Calculated properties

cubic CdTe (F-43m), 90° partial dislocation of Shockley type, Burgers vector 1/6⟨112⟩, line along ⟨110⟩, glide plane (111), lowest core structure found, dipole array with cores 21 Å apart; r²SCAN (remark: not checked against measurements; the cell has little or no gap, so it may not be converged; a split core, whose energy depends on the cell); core energy (core radius b, mean of the Cd and Te cores): 0.179 eV/Å; line energy (core, elastic and stacking fault parts, mean of the Cd and Te cores): 0.341 eV/Å
amorphous SiO2 with 4.1 Si-CH3 per nm², surface Si atom (bonded to 2 O and C, and to O of the adsorbate; 1.8 Å below the adsorbate-free surface's top heavy atom) beside reacted MeCHO (turned into C3H7O (with CH3 from the slab, on Si)), coverage 0.69 per nm²; PBEsol ΔSCF on r²SCAN+rVV10 geometries (remark: its lab check passed, but had no case like this; one small patch, and a learned potential made the glass; other products may be lower); core-level Si 2p3/2 binding energy (from the vacuum level of the adsorbate-free surface, calibrated to one measured line): 106.84 eV; core-level Si 2p3/2 binding-energy shift (relative to the substrate's own line): -1.00 eV
Al(acac)(CH3)2 adsorbed on Mo(321), acac: acetylacetonate; rev-vdW-DF2 (remark: this method missed its lab check; some starts fell apart, so it may be short-lived); adsorption energy (negative if bound): -3.59 eV; formation energy (against Al(s), CH4(g), H2O(g) and H2(g)): 1.08 eV
3C-SiC, Si-site Al, in its lowest form at each charge; HSE06 (remark: not checked against measurements); lowest principal value of the elastic dipole (positive if it expands the crystal) (charge 0): 0.8 eV; middle principal value of the elastic dipole (positive if it expands the crystal) (charge 0): 7.7 eV; highest principal value of the elastic dipole (positive if it expands the crystal) (charge 0): 7.7 eV
orthorhombic PtSi(0 1 1) surface (Pnma), outer planes as cut: Pt2/Pt2/Si2/Si2 at depths of 0.0/0.4/1.2/2.2 Å, axes: 5.7 × 3.6 × 6.0 Å; optB88-vdW//rev-vdW-DF2 (remark: not checked against measurements); surface energy (at mid-range chemical potentials): 1.65 J/m²
amorphous Ga2O3, Ga atom (neighbours O at 1.84, 1.88, 1.92 and 1.99 Å; nearest metal Ga at 2.72 Å; 1.82 Å from the defect) at an O vacancy holding one H (charge 0; as H on metal; the missing O was bonded to 3 Ga; nearest metals Ga at 1.8 Å, Ga at 1.8 Å, Ga at 2.5 Å, Ga at 3.1 Å and Ga at 3.4 Å); HSE06 on r²SCAN geometries (remark: a learned potential made the glass; this form is never the stable one in HSE06); net s spin on the atom (in its PAW sphere): 0.018 electrons; net p spin on the atom (in its PAW sphere): 0.027 electrons; net d spin on the atom (in its PAW sphere): 0.011 electrons
amorphous InGaZnO4 quenched at 3 K/ps, Ga atom (neighbours O at 1.86, 1.86, 2.10 and 2.12 Å; H at 1.61 Å; nearest metal Zn at 3.09 Å; 1.5 Å from the defect) at an O vacancy holding one H (charge +1; as H on metal; the missing O was bonded to 1 In and 2 Ga; nearest metals Ga at 1.5 Å, Ga at 2.0 Å, In at 2.5 Å, In at 3.2 Å and Ga at 3.6 Å); r²SCAN ΔSCF (remark: not checked against measurements; a learned potential made the glass; includes a lasting rearrangement of the glass; without the cell's charged background, about 0.2 eV higher per unit of positive charge); core-level Ga 2p binding-energy shift (relative to its element's mean in the defect-free film): 0.44 eV
single Mo atom adsorbed on Ir(111), unreacted with the surface; PBEsol (remark: the same calculation in r2SCAN+rVV10 missed its lab check); binding energy against the free atom (positive if bound): 5.84 eV
Nb(100) substrate with a pseudomorphic Mg coating, 3 monolayers; r²SCAN+rVV10; work function: 3.69 eV; shortest distance from the first layer to substrate Nb: 2.99 Å; magnitude of the top layer's Hirshfeld spin moment per atom: 0.00 μB
GeCl4 adsorbed on Si0.5Ge0.5(100)-(2×1), with one H on each dimer atom, coverage 0.82 per nm², intact; r²SCAN+rVV10 (remark: one random arrangement of the alloy; at best metastable, as a reacted form is lower in r2SCAN+rVV10); deformation energy of the surface: 0.02 eV; deformation energy of the adsorbate: 0.00 eV; interaction energy of the deformed adsorbate and surface: -0.37 eV; nonlocal dispersion term of the adsorption energy: -0.31 eV; zero-point energy change on adsorption: 0.01 eV; highest harmonic wavenumber of the adsorbate: 446 cm-1
gaseous Pd(OAc)⁻, singlet, rearranged, anion of: (acetato)palladium; ωB97X-D3(BJ); shortest Pd-O distance: 2.157 Å
Si, S at a substitutional site, charge +1, spin 1/2, about C3v symmetry, nucleus: Si with 4 Si at 2.36 to 2.37 Å, 8.06 Å from the atom with the most spin, mean of 3 alike; r²SCAN on HSE06 geometries (remark: the isotropic part lacks core polarization); isotropic ²⁹Si hyperfine coupling a: -11.5 MHz; axial ²⁹Si hyperfine coupling b (A∥ = a + 2b): -0.38 MHz
NH2/NH-terminated β-Si3N4(0001) (6.0 NH2 nm⁻², 6.0 NH nm⁻²), reaction N-H* + Si(nPr)Cl3 → N-Si(nPr)Cl2* + HCl (first ligand exchange), 1.50 nm² cell; transition-state theory on HSE06-D3(BJ)//r²SCAN+rVV10 (remark: r2SCAN+rVV10 missed its lab check on barriers); log10 of the rate of crossing the barrier in s⁻¹ (from the gas at 1 Torr, per free site, 100 °C): -0.6; log10 of the rate of crossing the barrier in s⁻¹ (from the gas at 1 Torr, per free site, 200 °C): -0.7; log10 of the rate of crossing the barrier in s⁻¹ (from the gas at 1 Torr, per free site, 300 °C): -0.7; log10 of the rate of crossing the barrier in s⁻¹ (from the gas at 1 Torr, per free site, 400 °C): -0.7; log10 of the rate constant of crossing the barrier in s⁻¹ (from the adsorbed state, 100 °C): 4.9; log10 of the rate constant of crossing the barrier in s⁻¹ (from the adsorbed state, 200 °C): 6.4
fluorinated silica glass (SiOF) at 7 at.% F (simulated as Si36F8O68), reaction Si-O + HF → Si-F + H-O of one molecule with one Si-O bond, mean over 3 typical bonds; rev-vdW-DF2 on r²SCAN+rVV10 geometries (remark: the same calculation in r2SCAN+rVV10 missed its lab check on reaction energies; the glass is a bond-switching model); reaction energy (from the free gas and the empty glass, negative if favourable): 0.03 eV
wurtzite-type GaN with magnesium substituted on 16.7% and silicon on 16.7% of the cation sites, stress-free, one quasi-random Ga32Mg8Si8N48 cell; r²SCAN (remark: the same calculation in r2SCAN+rVV10 missed its lab check); optical permittivity perpendicular to c: 5.01; optical permittivity along c: 5.18
Pmn21-HfO2 (polar orthorhombic) as a freestanding (110) slab 5 cation layers thick, indexed on a 3.4 × 5.1 × 3.8 Å cell, with 4 H2O taken up on each face per 47 Å² cell; r²SCAN+rVV10 (remark: not checked against measurements); polar displacement in the film's middle as a share of the bulk's (along the bulk's direction): 97 %; polar displacement of the cations relative to the anions in the film's middle (in-plane magnitude): 0.305 Å; polar displacement of the cations relative to the anions in the film's middle (out-of-plane magnitude): 0.000 Å
clean Si(001)-2×1, with one P atom in the nearest like top site that isn't bonded to the site, reaction Si2H6(g) → Si2H5* + H* (dissociative adsorption) at the two atoms of one dimer (bare Si and bare Si), 2.36 nm² cell; r²SCAN+rVV10; zero-point correction to the activation barrier (from the adsorbed state): -0.02 eV; zero-point correction to the transition-state energy (relative to the separated reactants): 0.00 eV; zero-point correction to the adsorption energy before reaction: 0.02 eV; zero-point correction to the reaction energy (from the separated reactants to the product): 0.04 eV
amorphous In-Ga-Zn oxide (In:Ga:Zn = 5:1:6), O atom (bonded to 2 In and 1 Zn; to 2 In and 2 Zn without the defect; 3.73 Å from the defect) at interstitial H (charge +1; as a hydroxyl; nearest metals Zn at 2.5 Å, Zn at 2.6 Å, In at 2.7 Å, In at 3.0 Å and Zn at 3.3 Å); r²SCAN (remark: such values missed their lab check; a learned potential made the glass); quadrupole coupling C_Q of ¹⁷O: 4.36 MHz; field-gradient asymmetry η: 0.85
Ge(100)-2×1 saturated with one OH and one H per dimer (OH groups aligned on one side of the row), band of the bend of OH bonded to Ge (3 modes per cell) at the reacting site before the step O-H* + Hf(NEtMe)4 → O-Hf(NEtMe)3* + HNEtMe, 1.3 nm² cell; r²SCAN+rVV10; harmonic wavenumber of the band's lowest mode: 924 cm-1; harmonic wavenumber of the band's highest mode: 950 cm-1
bare Ru(0001), reaction [C2H3O2]* + HfCp(OMe)3 → OMe* + [C2H3O2]Hf(C5H5)(OMe)2* (HfCp(OMe)3 = (cyclopentadienyl)trimethoxohafnium) at a full inhibitor layer of acetic acid (bound by AcOH → C2H3O2* + ½ H2; 7.6 per nm²), 1.57 nm² cell; optB88-vdW//r²SCAN+rVV10 (remark: not checked against measurements; from a constrained structure, not a true saddle; its electronic state is in doubt); transition-state energy (relative to the separated reactants): 4.30 eV; activation barrier (from the adsorbed state): 4.99 eV
substrate-free ZrO2 film with a thickness of 4 cation layers, cut parallel to the (100) plane of the polar Pca21 crystal, polar axis c, with 2 H2O taken up on each face per 26 Å² cell; r²SCAN+rVV10 (remark: not checked against measurements); mean bond length of O bound to 2 cations (at the surface): 2.02 Å; mean Bader charge of O bound to 2 cations (at the surface): -1.26 e; mean bond length of O bound to 3 cations (at the surface): 2.14 Å; mean Bader charge of O bound to 3 cations (at the surface): -1.34 e; mean bond length of OH bound to 2 cations (at the surface): 2.21 Å; mean Bader charge of OH bound to 2 cations (at the surface): -0.70 e
gas-phase electron-impact dissociative ionization AlH2Cl + e⁻ → H⁺ + AlHCl + 2e⁻; PBE0-D3(BJ)//ωB97X-D3(BJ) (remark: not checked against measurements); thermochemical threshold energy at 0 K: 16.98 eV
theta-CuAl2 (I4/mcm), Ni on Al's site; RPBE (remark: not checked against measurements); relaxation volume: -6.8 Å³; slope of the formation energy with tensile biaxial strain in the (001) plane: 12 meV/%; slope of the formation energy with tensile strain under uniaxial stress along [100]: 4 meV/%
amorphous GaZnO_x (Ga/Zn = 1/5), Zn atom (neighbours O at 1.83, 1.91 and 2.09 Å; nearest metal Ga at 2.79 Å; 1.91 Å from the defect) at an O vacancy (charge +1; the missing O was bonded to 1 Ga and 3 Zn; nearest metals Ga at 1.7 Å, Zn at 1.9 Å, Zn at 2.5 Å, Zn at 2.7 Å and Ga at 3.2 Å); HSE06 on r²SCAN geometries (remark: not checked against measurements; a learned potential made the glass; the isotropic part lacks core polarization; this form is never the stable one in HSE06); isotropic ⁶⁷Zn hyperfine coupling: 32.9 MHz; principal ⁶⁷Zn hyperfine value (smallest in size): 23.7 MHz; principal ⁶⁷Zn hyperfine value (middle in size): 29.7 MHz; principal ⁶⁷Zn hyperfine value (largest in size): 45.3 MHz